Crystal	System	Functional	Remark	E_th (thermochemical, 0 K) [eV]
gas-phase dissociative electron attachment e⁻ + GaMe2(NHtBu) → GaMe(NHtBu) + CH3⁻	-	ωB97M-V//ωB97X-D3(BJ)	not checked against measurements	3.21
gas-phase dissociative ionization e⁻ + GeEtCl → GeEt + Cl⁺ + 2 e⁻	-	PBE0-D3(BJ)//ωB97X-D3(BJ)	not checked against measurements	17.13
gas-phase dissociative electron attachment e⁻ + RhMeF → RhF + CH3⁻	-	B2GP-PLYP-D3(BJ)//ωB97X-D3(BJ)	not checked against measurements	2.24
the gas-phase dissociative ionization e⁻ + Me2SO2 → CH3SO2CH2 + H⁺ + 2 e⁻	parent molecule: dimethyl sulfone	PBE0-D3(BJ)//ωB97X-D3(BJ)	not checked against measurements	17.93
electron-impact ion-pair formation from gas-phase MoHCl₃ giving MoHCl₂⁺ and Cl⁻	-	CCSD(T)//ωB97X-D3(BJ)	not checked against measurements	9.08
the gas-phase dissociative electron attachment e⁻ + GeH(CF3) → GeH + CF3⁻	-	CCSD(T)//ωB97X-D3(BJ)	not checked against measurements	0.94
gas-phase dissociative ionization e⁻ + BH(NEtMe) → B(NEtMe) + H⁺ + 2 e⁻	-	PBE0-D3(BJ)//ωB97X-D3(BJ)	not checked against measurements	16.76
dissociative electron ionization of gaseous Al(allyl) to the allyl cation, a neutral aluminum atom and 2 electrons	-	r2SCAN-D4//ωB97X-D3(BJ)	not checked against measurements	10.86